Calculated properties

AlPt$_2$Ti (P4/mmm), -2% isotropic strain within the (001) plane
functional: PBEsol
lowest optical phonon at the zone centre (negative if imaginary): 78.89 cm⁻¹

UIrGa5 (P4/mmm), +0.5% uniaxial strain along [100]
functional: SevenNet-0 (machine-learned potential)
lowest optical phonon at the zone centre (negative if imaginary): 71.25 cm⁻¹

Ba3LaZn4 (P4/mmm)
functional: PET-OMat-S (machine-learned potential)
lowest optical phonon at the zone centre (negative if imaginary): 34.55 cm⁻¹

tetragonal RuPtNi₂Ge₂ (No. 99)
functional: SevenNet-0 (machine-learned potential)
lowest optical phonon at the zone centre (negative if imaginary): 24.86 cm⁻¹

Ca$_2$ScBa$_3$O$_9$ (P$\bar{3}$m1)
functional: CHGNet 0.3.0 (machine-learned potential)
lowest optical phonon at the zone centre (negative if imaginary): -105.8 cm⁻¹

Fe$_5$Ti (F$\bar{4}$3m)
functional: SevenNet-l3i5 (machine-learned potential)
lowest optical phonon at the zone centre (negative if imaginary): 96.89 cm⁻¹

Pd$_2$Pt$_2$Ba$_2$P$_3$ (I$\bar{4}$m2)
functional: PET-MAD-S 1.6 (machine-learned potential)
lowest optical phonon at the zone centre (negative if imaginary): 61.85 cm⁻¹

AuLa$_2$LiO$_2$Te$_2$ (P$\bar{4}$m2)
functional: MACE-MPA-0+D3(BJ) (machine-learned potential)
lowest optical phonon at the zone centre (negative if imaginary): 35.03 cm⁻¹

GeSiO$_3$ (P2/c)
functional: SevenNet-0 (machine-learned potential)
lowest optical phonon at the zone centre (negative if imaginary): 35.33 cm⁻¹

SnAuAg$_4$Sb$_2$ (P$\bar{4}$m2)
functional: PET-MAD-S 1.6 (machine-learned potential)
lowest optical phonon at the zone centre (negative if imaginary): 25.06 cm⁻¹

In$_2$CuAgNi$_2$ (P$\bar{6}$m2)
functional: PET-OMat-S (machine-learned potential)
lowest optical phonon at the zone centre (negative if imaginary): -64.58 cm⁻¹

TiSiC$_2$ (P$\bar{4}$m2)
functional: PBEsol
lowest optical phonon at the zone centre (negative if imaginary): 255.5 cm⁻¹

Zn$_6$S$_3$Se$_2$Te (R3m)
functional: Stillinger-Weber (force field)
lowest optical phonon at the zone centre (negative if imaginary): 37.92 cm⁻¹

C30H36Br2N2O4 (P-1)
functional: PET-OMAD-S+D3(BJ) (machine-learned potential)
lowest optical phonon at the zone centre (negative if imaginary): 31.36 cm⁻¹

C10H8Br2Cl2N2Pt (P-1)
functional: HSE06+D3(BJ)
lowest optical phonon at the zone centre (negative if imaginary): 37.25 cm⁻¹

YGa3 (Pm-3m), -3% biaxial strain in the (001) plane, other dimensions held
functional: PET-MAD-S 1.6 (machine-learned potential)
lowest optical phonon at the zone centre (negative if imaginary): 48.57 cm⁻¹

CuCoWNb (Pmm2)
functional: PET-OMat-S (machine-learned potential)
lowest optical phonon at the zone centre (negative if imaginary): 26.66 cm⁻¹

ZnMnMg (P4/nmm)
functional: PBEsol
lowest optical phonon at the zone centre (negative if imaginary): 105.9 cm⁻¹

BiRbSTe (R3m)
functional: SevenNet-0 (machine-learned potential)
lowest optical phonon at the zone centre (negative if imaginary): 33.33 cm⁻¹

Co2NiCu (P4mm)
functional: LDA
lowest optical phonon at the zone centre (negative if imaginary): 157.9 cm⁻¹

Ni7Ag (Fmm2)
functional: EAM (force field)
lowest optical phonon at the zone centre (negative if imaginary): 99.01 cm⁻¹

NpP$_2$ (P4/nmm)
functional: PBEsol
lowest optical phonon at the zone centre (negative if imaginary): 77.42 cm⁻¹

K2CaH4 (I4/mmm)
functional: PBEsol
lowest optical phonon at the zone centre (negative if imaginary): 72.74 cm⁻¹
mean electronic relative permittivity: 3.025
long-wavelength refractive index (mean over directions): 1.739
birefringence (extraordinary less ordinary index): -0.020

SnPAs$_2$ (R3m)
functional: r2SCAN+rVV10
lowest optical phonon at the zone centre (negative if imaginary): 39.25 cm⁻¹

In$_4$TlI$_5$ (R$\bar{3}$m)
functional: WC
lowest optical phonon at the zone centre (negative if imaginary): 27.22 cm⁻¹

NiFe$_3$Co$_4$ (P$\bar{4}$m2)
functional: SevenNet-l3i5 (machine-learned potential)
lowest optical phonon at the zone centre (negative if imaginary): 101.8 cm⁻¹

Ag9Cu (P4/m)
functional: GFN1-xTB (tight binding)
lowest optical phonon at the zone centre (negative if imaginary): 67.23 cm⁻¹

GaWP (C2)
functional: MACE-MPA-0 (machine-learned potential)
lowest optical phonon at the zone centre (negative if imaginary): 74.95 cm⁻¹

Mg3S2Te (P63mc)
functional: SevenNet-0 (machine-learned potential)
lowest optical phonon at the zone centre (negative if imaginary): 29.37 cm⁻¹

AsCl$_3$ (arsenic trichloride) (R$\bar{3}$), at 2 GPa
functional: LDA
remark: doubtful: it relaxed to a cell whose proportions differ from the given one's by over 8%
lowest optical phonon at the zone centre (negative if imaginary): 63.45 cm⁻¹

C17H13F3O5S (P-1), at 0.5 GPa
functional: HSE06+D3(BJ)
remark: doubtful: the cell isn't fully relaxed
lowest optical phonon at the zone centre (negative if imaginary): 32.46 cm⁻¹

ordered Cs$_{0.5}$Na$_{2.5}$As (Immm)
functional: BEEF-vdW
lowest optical phonon at the zone centre (negative if imaginary): 33.26 cm⁻¹